DFT results

* IrCu2Al9 (P4/mmm), neutral Al vacancy (site 1 of 4), 48-atom cell: DFT-r2SCAN mean radial displacement of the defect's first coordination shell (positive outward) -0.056 angstrom, displacement d_max of the most displaced host atom 0.270 angstrom
* CaPtPb2O6 (Cmmm), neutral Pb vacancy, 30-atom cell: DFT-r2SCAN mean radial displacement of the defect's first coordination shell (positive outward) 0.273 angstrom, displacement d_max of the most displaced host atom 0.383 angstrom
* YScAgIn (F4̄3m), point defect Sc_Y⁰, 32-atom supercell: DFT-r2SCAN mean radial displacement of the defect's first coordination shell (positive outward) -0.124 angstrom, displacement d_max of the most displaced host atom 0.172 angstrom
* PtZn₂Al (P6₃/mmc), point defect V_Al⁰, 32-atom supercell: DFT-r2SCAN mean radial displacement of the defect's first coordination shell (positive outward) 0.023 angstrom, displacement d_max of the most displaced host atom 0.167 angstrom
* Ca2Zn2In (P4/mbm), neutral Ca vacancy, 30-atom cell: DFT-r2SCAN mean radial displacement of the defect's first coordination shell (positive outward) -0.276 angstrom, displacement d_max of the most displaced host atom 0.308 angstrom
* Mo₂Si (I4/mcm), point defect V_Si⁰, 24-atom supercell: DFT-r2SCAN mean radial displacement of the defect's first coordination shell (positive outward) -0.082 angstrom, displacement d_max of the most displaced host atom 0.101 angstrom
* BaMnP2O7 (P-1), neutral P vacancy (site 1 of 2), 44-atom cell: DFT-HSE06 mean radial displacement of the defect's first coordination shell (positive outward) 0.453 angstrom, displacement d_max of the most displaced host atom 1.365 angstrom
* Ba₄PdSeI₂ (P2/m), point defect Se_I⁰ (site 1 of 2), 32-atom supercell: DFT-r2SCAN mean radial displacement of the defect's first coordination shell (positive outward) -0.206 angstrom, displacement d_max of the most displaced host atom 0.210 angstrom
* Ni2SnSb (P-6m2), neutral Ni vacancy, 32-atom cell: DFT-r2SCAN mean radial displacement of the defect's first coordination shell (positive outward) -0.021 angstrom, displacement d_max of the most displaced host atom 0.065 angstrom
* Mg₁₄MnBi (P6̄m2), point defect Mn_Mg⁰ (next to 12 Mg), 32-atom supercell: DFT-r2SCAN mean radial displacement of the defect's first coordination shell (positive outward) -0.048 angstrom, displacement d_max of the most displaced host atom 0.111 angstrom
* BaLa2FeS5 (I4/mcm), neutral La vacancy, 36-atom cell: DFT-r2SCAN mean radial displacement of the defect's first coordination shell (positive outward) 0.122 angstrom, displacement d_max of the most displaced host atom 0.227 angstrom
* Pt2S3Se (Pm), neutral Pt vacancy (next to 5 S and 1 Se), 24-atom cell: r2SCAN+D3(BJ) (remark: doubtful: the cell, or its vacuum, may be too small for this result) mean radial displacement of the defect's first coordination shell (positive outward) 0.038 angstrom, displacement d_max of the most displaced host atom 0.541 angstrom
* Sc₂AuAl₃ (R3̄m), point defect Al_Sc⁰, 24-atom supercell: DFT-r2SCAN mean radial displacement of the defect's first coordination shell (positive outward) -0.003 angstrom, displacement d_max of the most displaced host atom 0.102 angstrom
* Ti₄VPd₃ (P4/mmm), point defect v_Ti⁰ (next to 8 Pd and 4 Ti), 32-atom supercell: DFT-PBEsol mean radial displacement of the defect's first coordination shell (positive outward) -0.064 angstrom, displacement d_max of the most displaced host atom 0.139 angstrom
* PdAg5Sn2 (P3m1), neutral Pd vacancy, 32-atom cell: DFT-PBEsol mean radial displacement of the defect's first coordination shell (positive outward) -0.042 angstrom, displacement d_max of the most displaced host atom 0.092 angstrom
* Ga₆N₃P₂As (Pm), point defect V_N⁰ (site 1 of 3), 24-atom supercell: DFT-r2SCAN mean radial displacement of the defect's first coordination shell (positive outward) 0.001 angstrom, displacement d_max of the most displaced host atom 0.199 angstrom